According to DLPNO-CCSD(T)/CBS//B3LYP-D4 plus ωB97M-V/SMD solvation, Si–Si bond rupture on H₂O attack in aqueous medium (silicon represented by the cluster SiH(SiH3)F–SiH3) (+3 explicit H2O, pure H2O, associative) (remark: this method missed its lab check; the change with temperature is unreliable) has a lg(k/s⁻¹) per bond from Eyring theory in pure H2O at 80 °C of -4.4 and a lg(k/s⁻¹) per bond from Eyring theory in pure H2O at 160 °C of -2.6. According to PBE0-D3(BJ)/SMD//B3LYP-D4, the aqueous Ge(GeH3)3-H + OH⁻ reaction (Ge–H scission in a cluster model of Ge) (reactants plus 3 explicit H2O, etchant conc. 1 M, direct non-adduct route) (remark: this method missed its lab check; the change with temperature is unreliable; rough, as its top isn't a saddle; ωB97M-V's barriers for Ge and SiGe are far above those from measured etch rates) has a log10(k_Eyring/s⁻¹) per bond at 80 °C with 1 mol/L etchant of -7.9. According to LC-ωPBE-D3(BJ)/SMD//B3LYP-D4, the Y-O bond-breaking step in wet etching of Y2O3 (modeled by the Y(OH)2(H2O)-OY(OH)2(H2O) cluster) by liquid water (3 extra explicit H2O, pure water, hydrolysis reaction) (remark: this method missed its lab check; the change with temperature is unreliable; rough, as its top isn't a saddle; the metal has fewer neighbors than in many solids, so may react far more easily than its film; the metal may hold too few waters; ωB97M-V's barriers on metals are below measured ones; forms with a further bridge, which can be much lower, were left out) has a lg(k/s⁻¹) per bond from Eyring theory in pure H2O at 80 °C of 7.6 and a lg(k/s⁻¹) per bond from Eyring theory in pure H2O at 160 °C of 8.6. According to PBE0-D3(BJ)/SMD//B3LYP-D4, the wet-etch step in which aqueous HF2⁻ breaks the Si-O bond of the SiO2 cluster model Si(OH)F2-OSiH3 (3 extra explicit H2O, [etchant] = 1 M, associative pathway) (remark: this method missed its lab check; the change with temperature is unreliable) has a log10(k_Eyring/s⁻¹) per bond at 80 °C with 1 mol/L etchant of 5.8. At the r2SCAN-D4/SMD//B3LYP-D4 level, Si–O bond cleavage in Si(OH)3-OB(OH)2 (a borosilicate glass cluster model) by OH⁻ in aqueous solution (3 extra explicit H2O, [etchant] = 1 M, associative pathway) (remark: this method missed its lab check; the change with temperature is unreliable) shows a log10(k_Eyring/s⁻¹) per bond at 80 °C with 1 mol/L etchant of 4.3. According to LC-ωPBE-D3(BJ)/SMD//B3LYP-D4, the aqueous cleavage of the Si-O bond of Si(OSi(OH)3)2F-OSi(OH)3 (a cluster model of SiO2) by H3PO4 (3 extra explicit H2O, [etchant] = 1 M, associative pathway) (remark: this method missed its lab check; the change with temperature is unreliable) has a log10(k_Eyring/s⁻¹) per bond at 80 °C with 1 mol/L etchant of 1.0 and a log10(k_Eyring/s⁻¹) per bond at 160 °C with 1 mol/L etchant of 0.8. According to PBE0-D3(BJ)/SMD//B3LYP-D4, hydrolytic Si–O cleavage facilitated by aqueous ethylenediamine in a Si(OH)2F-OSiH3 cluster representing SiO2 (3 extra explicit H2O, [etchant] = 1 M, associative pathway) (remark: this method missed its lab check; the change with temperature is unreliable) has a log10(k_Eyring/s⁻¹) per bond at 80 °C with 1 mol/L etchant of 5.5. According to PBE0-D3(BJ)/SMD//B3LYP-D4, Ge–Si bond oxidation by H2O2 in aqueous solution for the Ge(OSiH3)(SiH3)2-SiH3 cluster model of SiGe beneath its native oxide (1 M etchant, +3 explicit H2O, multi-step oxidation) (remark: this method missed its lab check; the change with temperature is unreliable; ωB97M-V's barriers for Ge and SiGe are far above those from measured etch rates) has a log10(k_Eyring/s⁻¹) per bond at 80 °C with 1 mol/L etchant of -3.4. At the r2SCAN-D4/SMD//B3LYP-D4 level, the cleavage of the Ge-H bond in GeH3-H by aqueous F⁻ (reactants plus 3 explicit H2O, etchant conc. 1 M, direct non-adduct route) (remark: this method missed its lab check; the change with temperature is unreliable; ωB97M-V's barriers for Ge and SiGe are far above those from measured etch rates) shows a log10(k_Eyring/s⁻¹) per bond at 80 °C with 1 mol/L etchant of -10.8. At the LC-ωPBE-D3(BJ)/SMD//B3LYP-D4 level, Ge-H bond cleavage in Ge(SiH3)2(OH)-H (a cluster model of SiGe) by F⁻ in aqueous solution (3 extra explicit H2O, [etchant] = 1 M, associative pathway) (remark: this method missed its lab check; the change with temperature is unreliable; ωB97M-V's barriers for Ge and SiGe are far above those from measured etch rates) shows a log10(k_Eyring/s⁻¹) per bond at 80 °C with 1 mol/L etchant of -11.5. At the ωB97M-V/C-PCM//B3LYP-D4 level, Hf–O bond scission in Hf(OH)3-OHf(OH)3, a molecular model of HfO2, via acidic hydrolysis with H3O⁺ in water (no further explicit waters, etchant at 1 mol/L, hydrolysis) (remark: this method missed its lab check; the change with temperature is unreliable; the metal has fewer neighbors than in many solids, so may react far more easily than its film; the metal may hold too few waters; with so few waters the separated reactants lie too high, so the etchant seems too reactive; ωB97M-V's barriers on metals are below measured ones; forms with a further bridge, which can be much lower, were left out) shows a log10(k_Eyring/s⁻¹) per bond at 80 °C with 1 mol/L etchant of -3.2 and a log10(k_Eyring/s⁻¹) per bond at 160 °C with 1 mol/L etchant of -0.4. At the DLPNO-CCSD(T)/CBS//B3LYP-D4 plus ωB97M-V/SMD solvation level, the breaking of the Si-N bond by F⁻(aq) in silicon nitride modeled as the cluster Si(NH2)2F-NHSiH3 (no further explicit waters, etchant at 1 mol/L, associative path) (remark: this method missed its lab check; the change with temperature is unreliable; with so few waters the separated reactants lie too high, so the etchant seems too reactive; ωB97M-V's Si-N barriers are far below those from measured etch rates) shows a log10(k_Eyring/s⁻¹) per bond at 80 °C with 1 mol/L etchant of -5.5. At the LC-ωPBE-D3(BJ)/SMD//B3LYP-D4 level, the aqueous cleavage of the Ti-N bond of Ti(OOH)(OH)2-NHTi(OH)3 (a cluster model of titanium nitride in peroxide) by HF (plus 3 explicit H2O, etchant conc. 1 M, route beginning with attachment of the incoming group to the metal) (remark: this method missed its lab check; the change with temperature is unreliable; the metal has fewer neighbors than in many solids, so may react far more easily than its film; the metal may hold too few waters; ωB97M-V's barriers on metals are below measured ones; forms with a further bridge, which can be much lower, were left out) shows a log10(k_Eyring/s⁻¹) per bond at 80 °C with 1 mol/L etchant of 7.2. At the ωB97M-V/C-PCM//B3LYP-D4 level, the aqueous cleavage of the Si-N bond of Si(NH2)F2-NH2 (a cluster model of silicon nitride) by OH⁻ (3 further explicit waters, etchant at 1 mol/L, associative path) (remark: this method missed its lab check; the change with temperature is unreliable; ωB97M-V's Si-N barriers are far below those from measured etch rates) shows a log10(k_Eyring/s⁻¹) per bond at 80 °C with 1 mol/L etchant of 5.3. At the r2SCAN-D4/SMD//B3LYP-D4 level, the aqueous cleavage of the Si-O bond of Si(CH3)3-OSi(OH)3 (a cluster model of a silylated oxide or low-k film) by H2O2 (keeping its O-O bond) (3 extra explicit H2O, [etchant] = 1 M, associative pathway) (remark: this method missed its lab check; the change with temperature is unreliable) shows a log10(k_Eyring/s⁻¹) per bond at 80 °C with 1 mol/L etchant of -7.3. At the LC-ωPBE-D3(BJ)/SMD//B3LYP-D4 level, aqueous Si-O scission with HCl as the etching species (SiF3-OSiH3 cluster for SiO2) (extra explicit H2O: 3, etchant: 1 mol/L, preassociated, mechanism: associative) (remark: this method missed its lab check; the change with temperature is unreliable) shows a per-bond log10 TST rate (rate in s⁻¹) for 1 M preassociated etchant at T = 80 °C of 0.1. According to LC-ωPBE-D3(BJ)/SMD//B3LYP-D4, aqueous H2O2 oxidation of the Si–H bond in the SiGe model cluster Si(GeH3)(SiH3)2–H (etchant conc. 1 M, single-step oxidation, 3 added explicit H₂O) (remark: this method missed its lab check; the change with temperature is unreliable; B3LYP-D4 and ωB97M-V disagree, so the saddle may be misplaced) has a log10(k_Eyring/s⁻¹) per bond at 80 °C with 1 mol/L etchant of -18.8. According to r2SCAN-D4/SMD//B3LYP-D4, the wet-etch step in which aqueous OH⁻ cleaves the Si-Si dimer bond of SiF-Si on the H-capped nine-atom Si(100) cage representing silicon (3 extra explicit H2O, [etchant] = 1 M, associative pathway) (remark: this method missed its lab check; the change with temperature is unreliable) has a log10(k_Eyring/s⁻¹) per bond at 80 °C with 1 mol/L etchant of 6.4. According to LC-ωPBE-D3(BJ)/SMD//B3LYP-D4, the aqueous cleavage of the Si-O bond of Si((CH2)3NH2)(OH)2-OSiH3 (a cluster model of a low-k film or a silane's monolayer) by OH⁻ (3 extra explicit H2O, [etchant] = 1 M, associative pathway) (remark: this method missed its lab check; the change with temperature is unreliable) has a log10(k_Eyring/s⁻¹) per bond at 80 °C with 1 mol/L etchant of 1.5. According to LC-ωPBE-D3(BJ)/SMD//B3LYP-D4, the oxidative attack of H2O2 on the In–As bond of the InCl2(H2O)–AsH2 cluster model of InAs in water (1 M etchant, +3 explicit H2O, multi-step oxidation) (remark: this method missed its lab check; the change with temperature is unreliable; B3LYP-D4 and ωB97M-V disagree, so the saddle may be misplaced; the metal has fewer neighbors than in many solids, so may react far more easily than its film; the metal may hold too few waters; ωB97M-V's barriers on metals are below measured ones) has a log10(k_Eyring/s⁻¹) per bond at 80 °C with 1 mol/L etchant of -8.0. According to PBE0-D3(BJ)/SMD//B3LYP-D4, the wet chemical oxidation of the Si-Ge bond in SiGe (cluster model SiH2(GeH3)-GeH3) by ClO⁻ in water (1 M etchant, +3 explicit H2O, multi-step oxidation) (remark: this method missed its lab check; the change with temperature is unreliable; ωB97M-V's barriers for Ge and SiGe are far above those from measured etch rates) has a log10(k_Eyring/s⁻¹) per bond at 80 °C with 1 mol/L etchant of 3.9. At the LC-ωPBE-D3(BJ)/SMD//B3LYP-D4 level, the wet-etch step in which aqueous OH⁻ breaks the Si-O bond of the SiO2 cluster model Si(OSiH3)F2-OSiH3 (3 extra explicit H2O, [etchant] = 1 M, associative pathway) (remark: this method missed its lab check; the change with temperature is unreliable) shows a log10(k_Eyring/s⁻¹) per bond at 80 °C with 1 mol/L etchant of 2.7. According to r2SCAN-D4/SMD//B3LYP-D4, the aqueous oxidation of the Si-H bond of Si(OH)3-H by peracetic acid (3 further explicit waters, etchant at 1 mol/L, multistep oxidation) (remark: this method missed its lab check; the change with temperature is unreliable) has a log10(k_Eyring/s⁻¹) per bond at 80 °C with 1 mol/L etchant of 3.3. According to r2SCAN-D4/SMD//B3LYP-D4, the aqueous cleavage of the Si-O bond of Si((CH2)3NH2)(OH)2-OSiH3 (a cluster model of a low-k film or a silane's monolayer) by HF2⁻ (3 extra explicit H2O, [etchant] = 1 M, associative pathway) (remark: this method missed its lab check; the change with temperature is unreliable) has a log10(k_Eyring/s⁻¹) per bond at 80 °C with 1 mol/L etchant of 4.9. At the PBE0-D3(BJ)/SMD//B3LYP-D4 level, the aqueous cleavage of the Ge-S bond of Ge(OH)3-SGeH3 (a cluster model of sulfur-passivated germanium) by water (+3 explicit H2O, pure H2O, associative) (remark: this method missed its lab check; the change with temperature is unreliable) shows a lg(k/s⁻¹) per bond from Eyring theory in pure H2O at 80 °C of -0.9 and a lg(k/s⁻¹) per bond from Eyring theory in pure H2O at 160 °C of -0.3. At the LC-ωPBE-D3(BJ)/SMD//B3LYP-D4 level, aqueous Si-N scission with HF as the etching species (Si(NH2)3-NHSi(CH3)3 cluster for SiCN) (3 extra explicit H2O, [etchant] = 1 M, associative pathway) (remark: this method missed its lab check; the change with temperature is unreliable; probably overstates the barrier, as another protonated group would leave first; ωB97M-V's Si-N barriers are far below those from measured etch rates) shows a log10(k_Eyring/s⁻¹) per bond at 80 °C with 1 mol/L etchant of 5.4. At the ωB97M-V/C-PCM//B3LYP-D4 level, the aqueous cleavage of the Ti-N bond of Ti(OH)3-NHTi(OH)3 (a cluster model of the oxidised surface of a nitride of Ti) by HF2⁻ with NH4⁺ (via initial addition of the incoming ligand to the metal, 1 M etchant as a preformed complex, 3 added explicit waters) (remark: this method missed its lab check; the change with temperature is unreliable; the metal has fewer neighbors than in many solids, so may react far more easily than its film; the metal may hold too few waters; ωB97M-V's barriers on metals are below measured ones; forms with a further bridge, which can be much lower, were left out) shows a per-bond log10 TST rate (rate in s⁻¹) for 1 M preassociated etchant at T = 80 °C of 7.4. At the LC-ωPBE-D3(BJ)/SMD//B3LYP-D4 level, the aqueous cleavage of the Si-O bond of SiF2-O in the ring SiF2O(SiH2O)3 (a cluster model of SiO2) by water (+3 explicit H2O, pure H2O, associative) (remark: this method missed its lab check; the change with temperature is unreliable) shows a lg(k/s⁻¹) per bond from Eyring theory in pure H2O at 80 °C of 4.9 and a lg(k/s⁻¹) per bond from Eyring theory in pure H2O at 160 °C of 4.8. According to PBE0-D3(BJ)/SMD//B3LYP-D4, Si–Ge bond cleavage by aqueous HF2⁻ in Si(OSiH3)(GeH3)2-GeH3 (a cluster model of SiGe beneath its native oxide) (3 extra explicit H2O, [etchant] = 1 M, associative pathway) (remark: this method missed its lab check; the change with temperature is unreliable; rough, as its top isn't a saddle; ωB97M-V's barriers for Ge and SiGe are far above those from measured etch rates) has a log10(k_Eyring/s⁻¹) per bond at 80 °C with 1 mol/L etchant of 0.5. At the ωB97M-V/C-PCM//B3LYP-D4 level, the aqueous cleavage of the Ge-O bond of Ge(GeH3)3-OH (a cluster model of germanium) by H3PO4 (3 further explicit waters, etchant at 1 mol/L, associative path) (remark: this method missed its lab check; the change with temperature is unreliable; rough, as its top isn't a saddle) shows a log10(k_Eyring/s⁻¹) per bond at 80 °C with 1 mol/L etchant of 0.9 and a log10(k_Eyring/s⁻¹) per bond at 160 °C with 1 mol/L etchant of 1.3. At the DLPNO-CCSD(T)/CBS//B3LYP-D4 plus ωB97M-V/SMD solvation level, the aqueous cleavage of the Si-O bond of Si(CH3)2(OH)-OH (a cluster model of a low-k organosilicate) by HF (3 further explicit waters, etchant at 1 mol/L, associative path) (remark: this method missed its lab check; the change with temperature is unreliable) shows a log10(k_Eyring/s⁻¹) per bond at 80 °C with 1 mol/L etchant of -3.3. According to PBE0-D3(BJ)/SMD//B3LYP-D4, NH3-promoted Si–C hydrolysis in water of Si(OSiH3)3-CH3 (a cluster model of low-k organosilicate glass) (3 extra explicit H2O, [etchant] = 1 M, associative pathway) (remark: this method missed its lab check; the change with temperature is unreliable) has a log10(k_Eyring/s⁻¹) per bond at 80 °C with 1 mol/L etchant of -13.5.